First-principles data

Calculations on the (100) facet of HfWS4 in P2_1 (film thickness 11.3 Å) with GGA-PBEsol (remark: doubtful: the gap is so narrow that the bands may be crossed or inverted) yield a calculated smallest direct gap of 0.090 eV.
Calculations on the (11-20) surface of MgHgTe2 in P3m1 (6.9 Å film) with HSE yield a calculated smallest direct gap of 2.349 eV.